Simulation summary

DFT-r2SCAN gives Co in the Ta matrix (T = 750 K) a Gibbs free energy of grain boundary segregation of -1.254 eV, a most negative segregation energy of -1.188 eV and a volume change per dissolved impurity atom of -7.300 Å3.

DFT-r2SCAN predicts that Te in the Mo matrix (T = 500 K) has a Gibbs free energy of grain boundary segregation of -1.384 eV, a most negative segregation energy of -1.791 eV and a volume change per dissolved impurity atom of 3.856 Å3.

DFT-r2SCAN gives Pd in the Ni matrix (T = 550 K) a Gibbs free energy of grain boundary segregation of -0.398 eV, a most negative segregation energy of -0.669 eV and a volume change per dissolved impurity atom of 5.121 Å3.

DFT-r2SCAN predicts that Tl in the Ni matrix (T = 500 K) has a Gibbs free energy of grain boundary segregation of -0.952 eV, a most negative segregation energy of -1.347 eV and a volume change per dissolved impurity atom of 10.861 Å3.

DFT-r2SCAN predicts that Hf in Pd at 900 K has a Gibbs free energy of grain boundary segregation of 0.055 eV, a most negative segregation energy of -0.177 eV and a volume change per dissolved impurity atom of 3.911 Å3.

DFT-r2SCAN predicts that Li in the Pd matrix (T = 800 K) has a Gibbs free energy of grain boundary segregation of -0.014 eV, a most negative segregation energy of -0.168 eV and a volume change per dissolved impurity atom of -2.606 Å3.

DFT-r2SCAN predicts that F in the Co matrix (T = 700 K) has a Gibbs free energy of grain boundary segregation of -1.793 eV, a most negative segregation energy of -1.903 eV and a volume change per dissolved impurity atom of 1.868 Å3.

DFT-r2SCAN gives Cd in the Ti matrix (T = 900 K) a Gibbs free energy of grain boundary segregation of -0.296 eV, a most negative segregation energy of -0.273 eV and a volume change per dissolved impurity atom of 2.415 Å3.

DFT-r2SCAN gives B in Rh at 700 K a Gibbs free energy of grain boundary segregation of -1.075 eV, a most negative segregation energy of -1.169 eV and a volume change per dissolved impurity atom of 8.782 Å3.

DFT-r2SCAN predicts that F in Rh at 550 K has a Gibbs free energy of grain boundary segregation of -1.367 eV, a most negative segregation energy of -1.447 eV and a volume change per dissolved impurity atom of -0.531 Å3.

DFT-r2SCAN predicts that Sn in Au at 500 K has a Gibbs free energy of grain boundary segregation of -0.454 eV, a most negative segregation energy of -0.454 eV and a volume change per dissolved impurity atom of 5.087 Å3.

DFT-r2SCAN gives Pd in Ru at 500 K a Gibbs free energy of grain boundary segregation of -0.485 eV, a most negative segregation energy of -0.605 eV and a volume change per dissolved impurity atom of 1.196 Å3.

DFT-r2SCAN predicts that Ca in the Au matrix (T = 900 K) has a Gibbs free energy of grain boundary segregation of -0.438 eV, a most negative segregation energy of -0.592 eV and a volume change per dissolved impurity atom of 7.262 Å3.

DFT-r2SCAN predicts that Ir in W at 600 K has a Gibbs free energy of grain boundary segregation of -1.777 eV, a most negative segregation energy of -2.347 eV and a volume change per dissolved impurity atom of -1.354 Å3.

DFT-r2SCAN predicts that Re in Ag at 500 K has a Gibbs free energy of grain boundary segregation of -0.034 eV, a most negative segregation energy of -0.063 eV and a volume change per dissolved impurity atom of -1.866 Å3.

DFT-r2SCAN gives Ir in the Ni matrix (T = 900 K) a Gibbs free energy of grain boundary segregation of -0.205 eV, a most negative segregation energy of -0.434 eV and a volume change per dissolved impurity atom of 4.855 Å3.